BaAgTeF in P4/nmm by r2SCAN+rVV10 shifted to the HSE06 gap -> long-wavelength refractive index 2.45, ε_inf 6.00, n(589 nm) 2.65, double refraction at long wavelengths 0.068, optical anisotropy Δn (589 nm) 0.116, optical absorption edge at 1 μm⁻¹ (direct transitions only) 2.57 eV
RbNaIrCl6 in P312 by r2SCAN+rVV10 shifted to the HSE06 gap -> long-wavelength refractive index 1.86, ε_inf 3.46, n(589 nm) 1.87, double refraction at long wavelengths 0.096, optical anisotropy Δn (589 nm) 0.260, optical absorption edge at 1 μm⁻¹ (direct transitions only) 1.49 eV
TlTi2Cl6 in C2/m by r2SCAN+U+rVV10 shifted to the HSE06 gap -> long-wavelength refractive index 2.20, ε_inf 4.82, n(589 nm) 1.76, double refraction at long wavelengths 0.796, optical anisotropy Δn (589 nm) 0.645, optical absorption edge at 1 μm⁻¹ (direct transitions only) 0.99 eV
CoSn(PO4)2 in P2_1/m by r2SCAN+U shifted to the HSE06 gap -> long-wavelength refractive index 1.73, ε_inf 2.98, n(589 nm) 1.75, double refraction at long wavelengths 0.018, optical anisotropy Δn (589 nm) 0.018, Abbe no. 50
C14H16F3NO2 in P-1 by r2SCAN+rVV10 shifted to the HSE06 gap -> long-wavelength refractive index 1.66, ε_inf 2.75, n(589 nm) 1.68, double refraction at long wavelengths 0.138, optical anisotropy Δn (589 nm) 0.154, Abbe no. 34
SrHgPaBr6 in P-31c by r2SCAN+rVV10 shifted to the HSE06 gap -> long-wavelength refractive index 1.79, ε_inf 3.22, n(589 nm) 1.84, double refraction at long wavelengths 0.007, optical anisotropy Δn (589 nm) 0.007, optical absorption edge at 1 μm⁻¹ (direct transitions only) 3.38 eV
BaIn2Sb4 in Pnma by r2SCAN+rVV10 shifted to the HSE06 gap -> long-wavelength refractive index 4.48, ε_inf 20.0, n(589 nm) 4.66, double refraction at long wavelengths 0.952, optical anisotropy Δn (589 nm) 0.944, optical absorption edge at 1 μm⁻¹ (direct transitions only) 0.88 eV
C16H12N3O4Re in P-1 by r2SCAN+rVV10 shifted to the HSE06 gap -> long-wavelength refractive index 1.87, ε_inf 3.48, n(589 nm) 1.93, double refraction at long wavelengths 0.104, optical anisotropy Δn (589 nm) 0.108, Abbe no. 17
TlPF6 in R-3m by r2SCAN shifted to the HSE06 gap -> long-wavelength refractive index 1.52, ε_inf 2.32, n(589 nm) 1.54, double refraction at long wavelengths 0.001, optical anisotropy Δn (589 nm) 0.002, Abbe no. 57
SrCaIn4O8 in R3m by r2SCAN shifted to the HSE06 gap -> long-wavelength refractive index 1.96, ε_inf 3.85, n(589 nm) 2.05, double refraction at long wavelengths 0.011, optical anisotropy Δn (589 nm) 0.007, optical absorption edge at 1 μm⁻¹ (direct transitions only) 2.61 eV
EuMg2Sb2 in P-3m1 by r2SCAN+rVV10 shifted to the HSE06 gap -> long-wavelength refractive index 2.92, ε_inf 8.54, n(589 nm) 2.77, double refraction at long wavelengths 0.181, optical anisotropy Δn (589 nm) 0.489, optical absorption edge at 1 μm⁻¹ (direct transitions only) 1.75 eV
Sr5Cr3O12F in P6_3 by r2SCAN+U shifted to the HSE06 gap -> long-wavelength refractive index 1.88, ε_inf 3.52, n(589 nm) 1.97, double refraction at long wavelengths 0.006, optical anisotropy Δn (589 nm) 0.000, optical absorption edge at 1 μm⁻¹ (direct transitions only) 2.37 eV
BaSrFe4O8 in P-31m by r2SCAN+U shifted to the HSE06 gap -> long-wavelength refractive index 1.95, ε_inf 3.82, n(589 nm) 2.01, double refraction at long wavelengths 0.024, optical anisotropy Δn (589 nm) 0.031, Abbe no. 22
TlSrF5 in C2/c by r2SCAN shifted to the HSE06 gap -> long-wavelength refractive index 1.63, ε_inf 2.66, n(589 nm) 1.65, double refraction at long wavelengths 0.037, optical anisotropy Δn (589 nm) 0.038, Abbe no. 46
Ca2H2(CN2) in P-3m1 by r2SCAN shifted to the HSE06 gap -> long-wavelength refractive index 1.83, ε_inf 3.36, n(589 nm) 1.88, double refraction at long wavelengths 0.356, optical anisotropy Δn (589 nm) 0.388, Abbe no. 26
TlGd(CO3)2 in C2/c by r2SCAN shifted to the HSE06 gap -> long-wavelength refractive index 1.77, ε_inf 3.14, n(589 nm) 1.79, double refraction at long wavelengths 0.123, optical anisotropy Δn (589 nm) 0.130, Abbe no. 50